Simulation summary

When tetragonal RuFe₂Mn (I4/mmm) is calculated with DFT (r2SCAN), the second-order elastic constant C13 is 254.1 GPa, the second-order elastic constant C33 is 437.6 GPa, the second-order elastic constant C44 is 228.7 GPa, the νH is 0.290, the isotropic aggregate VP is 7.196 km/s and the polycrystalline transverse sound velocity is 3.916 km/s.

We ran DFT-PBEsol on tetragonal ordered Cs₀.₅K₀.₅NaS (P4mm) and found that its second-order elastic constant C13 is 19.24 GPa, its second-order elastic constant C33 is 34.36 GPa, its second-order elastic constant C44 is 7.88 GPa, its νH is 0.308, its isotropic aggregate VP is 3.675 km/s and its polycrystalline transverse sound velocity is 1.935 km/s.

When trigonal CdLiRbS₂ (P3m1) is calculated with DFT-PBEsol, the second-order elastic constant C13 is 21.06 GPa, the second-order elastic constant C33 is 63.42 GPa, the second-order elastic constant C44 is 21.78 GPa, the νH is 0.264, the isotropic aggregate VP is 4.099 km/s and the polycrystalline transverse sound velocity is 2.322 km/s.

When tetragonal Al₂MgSe₄ (I-4) is calculated with SOGGA, the second-order elastic constant C13 is 31.80 GPa, the second-order elastic constant C33 is 48.64 GPa, the second-order elastic constant C44 is 29.74 GPa, the νH is 0.281, the isotropic aggregate VP is 3.996 km/s and the polycrystalline transverse sound velocity is 2.204 km/s.

We ran hybrid DFT (HSE06) on rhombohedral ordered Rb₀.₅Na₀.₅Br (R-3m) and found that its second-order elastic constant C13 is 11.50 GPa, its second-order elastic constant C33 is 27.47 GPa, its second-order elastic constant C44 is 11.01 GPa, its νH is 0.281, its isotropic aggregate VP is 2.837 km/s and its polycrystalline transverse sound velocity is 1.564 km/s.

When tetragonal TaCs₂OCl₅ (I4mm) is calculated with DFT-PBEsol, the second-order elastic constant C13 is 7.36 GPa, the second-order elastic constant C33 is 18.51 GPa, the second-order elastic constant C44 is 6.58 GPa, the νH is 0.269, the isotropic aggregate VP is 2.227 km/s and the polycrystalline transverse sound velocity is 1.251 km/s.

When tetragonal PbSr₄S₅ (I4/mmm) is calculated with DFT-PBEsol, the second-order elastic constant C13 is 18.44 GPa, the second-order elastic constant C33 is 126.2 GPa, the second-order elastic constant C44 is 22.62 GPa, the νH is 0.248, the isotropic aggregate VP is 4.677 km/s and the polycrystalline transverse sound velocity is 2.708 km/s.

When BeHgGeTe4 (I-4) is calculated with HISS, the second-order elastic constant C13 is 29.95 GPa, the second-order elastic constant C33 is 60.73 GPa, the second-order elastic constant C44 is 30.89 GPa, the νH is 0.249, the isotropic aggregate VP is 3.299 km/s and the polycrystalline transverse sound velocity is 1.906 km/s.

When tetragonal RhCs₂ClBr₅ (I4mm) is calculated with DFT (r2SCAN), the second-order elastic constant C13 is 9.52 GPa, the second-order elastic constant C33 is 15.14 GPa, the second-order elastic constant C44 is 7.47 GPa, the largest single-site spin moment (m_max) is 0.549 μ_B, the νH is 0.310 and the isotropic aggregate VP is 2.062 km/s.

When tetragonal ZrTiSb (I4mm) is calculated with DFT-PBEsol, the second-order elastic constant C13 is 76.99 GPa, the second-order elastic constant C33 is 218.2 GPa, the second-order elastic constant C44 is 71.39 GPa, the free-carrier plasma energy averaged over all directions is 3.224 eV, the ħω_p,ab is 2.757 eV and the c-axis Drude plasma frequency is 3.998 eV.

When Tl2LiIrCl6 (I4/m) is calculated with DFT-PBEsol, the second-order elastic constant C13 is 24.96 GPa, the second-order elastic constant C33 is 31.24 GPa, the second-order elastic constant C44 is 5.55 GPa, the νH is 0.380, the isotropic aggregate VP is 2.603 km/s and the polycrystalline transverse sound velocity is 1.145 km/s.

We ran DFT (LDA) on rhombohedral Cs₂TeN₂ (R-3m) and found that its second-order elastic constant C13 is 6.14 GPa, its second-order elastic constant C33 is 47.13 GPa, its second-order elastic constant C44 is 6.83 GPa, its νH is 0.314, its isotropic aggregate VP is 2.370 km/s and its polycrystalline transverse sound velocity is 1.235 km/s.

When AgTlS (P4/nmm) is calculated with rev-vdW-DF2, the second-order elastic constant C13 is 31.58 GPa, the second-order elastic constant C33 is 39.03 GPa, the second-order elastic constant C44 is 1.38 GPa and the νH is 0.425.

We ran hybrid DFT (HSE06) on tetragonal PtNb (P4/mmm) and found that its second-order elastic constant C13 is 167.3 GPa, its second-order elastic constant C33 is 458.8 GPa, its second-order elastic constant C44 is 167.9 GPa, its νH is 0.275, its isotropic aggregate VP is 5.396 km/s and its polycrystalline transverse sound velocity is 3.006 km/s.

When tetragonal Cu₂RhTa (I-4m2) is calculated with DFT-PBEsol, the second-order elastic constant C13 is 179.2 GPa, the second-order elastic constant C33 is 344.1 GPa, the second-order elastic constant C44 is 91.27 GPa, the free-carrier plasma energy averaged over all directions is 2.611 eV, the ħω_p,ab is 3.034 eV and the c-axis Drude plasma frequency is 1.427 eV.

We ran DFT-PBEsol on rhombohedral InYS₂ (R3m) and found that its second-order elastic constant C13 is 28.74 GPa, its second-order elastic constant C33 is 90.86 GPa, its second-order elastic constant C44 is 17.60 GPa, its νH is 0.290, its isotropic aggregate VP is 4.094 km/s and its polycrystalline transverse sound velocity is 2.225 km/s.

When trigonal Sn₃SSe₅ (P3m1) is calculated with HSE06+D3(BJ), the second-order elastic constant C13 is 17.71 GPa, the second-order elastic constant C33 is 40.10 GPa, the second-order elastic constant C44 is 13.54 GPa and the νH is 0.247.

We ran DFT-PBEsol on tetragonal WTa₂Ti (P4/mmm) and found that its second-order elastic constant C13 is 149.3 GPa, its second-order elastic constant C33 is 252.2 GPa, its second-order elastic constant C44 is 41.20 GPa, its νH is 0.384, its isotropic aggregate VP is 4.209 km/s and its polycrystalline transverse sound velocity is 1.829 km/s.

We ran DFT-PBEsol on rhombohedral PdRaCl₆ (R-3m) and found that its second-order elastic constant C13 is 18.57 GPa, its second-order elastic constant C33 is 69.39 GPa, its second-order elastic constant C44 is 12.20 GPa, its νH is 0.313, its isotropic aggregate VP is 2.933 km/s and its polycrystalline transverse sound velocity is 1.531 km/s.

When tetragonal Al₂PBi (I-42d) is calculated with DFT-PBEsol, the second-order elastic constant C13 is 48.39 GPa, the second-order elastic constant C33 is 89.79 GPa, the second-order elastic constant C44 is 43.63 GPa, the νH is 0.276, the isotropic aggregate VP is 4.692 km/s and the polycrystalline transverse sound velocity is 2.610 km/s.

We ran DFT-PBEsol on Ta3Mn (P4/mmm) and found that its second-order elastic constant C13 is 166.1 GPa, its second-order elastic constant C33 is 337.9 GPa, its second-order elastic constant C44 is 55.79 GPa, its νH is 0.370, its isotropic aggregate VP is 4.431 km/s and its polycrystalline transverse sound velocity is 2.015 km/s.

We ran SOGGA11 on rhombohedral NbNaS₃ (R-3) and found that its second-order elastic constant C13 is 17.95 GPa, its second-order elastic constant C33 is 56.39 GPa, its second-order elastic constant C44 is 11.01 GPa, its νH is 0.313, its isotropic aggregate VP is 4.523 km/s and its polycrystalline transverse sound velocity is 2.359 km/s.

We ran DFT-PBEsol on hexagonal ZnCsAs (P6₃/mmc) and found that its second-order elastic constant C13 is 9.15 GPa, its second-order elastic constant C33 is 53.71 GPa, its second-order elastic constant C44 is 14.82 GPa, its νH is 0.227, its isotropic aggregate VP is 3.544 km/s and its polycrystalline transverse sound velocity is 2.106 km/s.

When Zr2GaN (R-3m) is calculated with DFT (LDA), the second-order elastic constant C13 is 117.5 GPa, the second-order elastic constant C33 is 243.8 GPa, the second-order elastic constant C44 is 97.49 GPa, the νH is 0.278, the isotropic aggregate VP is 6.211 km/s and the polycrystalline transverse sound velocity is 3.444 km/s.

We ran hybrid DFT (HSE06) on NbRh2Al (P4/mmm) and found that its second-order elastic constant C13 is 164.7 GPa, its second-order elastic constant C33 is 376.5 GPa, its second-order elastic constant C44 is 128.2 GPa, its νH is 0.288, its isotropic aggregate VP is 6.409 km/s and its polycrystalline transverse sound velocity is 3.494 km/s.

When tetragonal SnCs₂Cl₂I₂ (I4/mmm) is calculated with DFT (LDA), the second-order elastic constant C13 is 7.05 GPa, the second-order elastic constant C33 is 35.83 GPa, the second-order elastic constant C44 is 1.66 GPa, the νH is 0.353, the isotropic aggregate VP is 2.561 km/s and the polycrystalline transverse sound velocity is 1.220 km/s.

We ran DFT-PBEsol on BaTiN2 (P4/nmm) and found that its second-order elastic constant C13 is 65.32 GPa, its second-order elastic constant C33 is 138.1 GPa, its second-order elastic constant C44 is 35.08 GPa, its νH is 0.313, its isotropic aggregate VP is 5.601 km/s and its polycrystalline transverse sound velocity is 2.924 km/s.

When trigonal ordered Cs₀.₅K₀.₅LiTe (P-3m1) is calculated with DFT-PBEsol, the second-order elastic constant C13 is 14.42 GPa, the second-order elastic constant C33 is 25.66 GPa, the second-order elastic constant C44 is 12.52 GPa, the νH is 0.246, the isotropic aggregate VP is 2.982 km/s and the polycrystalline transverse sound velocity is 1.731 km/s.

When Ba2Ag (P-3m1) is calculated with hybrid DFT (HSE06), the second-order elastic constant C13 is 6.73 GPa, the second-order elastic constant C33 is 15.42 GPa, the second-order elastic constant C44 is 4.04 GPa, the νH is 0.311, the isotropic aggregate VP is 2.026 km/s and the polycrystalline transverse sound velocity is 1.061 km/s.

We ran DFT-PBEsol on hexagonal AlCaPO (P6₃mc) and found that its second-order elastic constant C13 is 49.61 GPa, its second-order elastic constant C33 is 119.8 GPa, its second-order elastic constant C44 is 47.33 GPa, its νH is 0.255, its isotropic aggregate VP is 7.253 km/s and its polycrystalline transverse sound velocity is 4.157 km/s.

When trigonal Na₆OS₂ (P-3m1) is calculated with DFT-PBEsol, the second-order elastic constant C13 is 23.67 GPa, the second-order elastic constant C33 is 60.20 GPa, the second-order elastic constant C44 is 25.55 GPa, the νH is 0.232, the isotropic aggregate VP is 5.389 km/s and the polycrystalline transverse sound velocity is 3.182 km/s.

When Ti2ZnIn (P4/mmm) is calculated with hybrid DFT (HSE06), the second-order elastic constant C13 is 92.02 GPa, the second-order elastic constant C33 is 152.0 GPa, the second-order elastic constant C44 is 98.86 GPa, the νH is 0.278, the isotropic aggregate VP is 5.289 km/s and the polycrystalline transverse sound velocity is 2.933 km/s.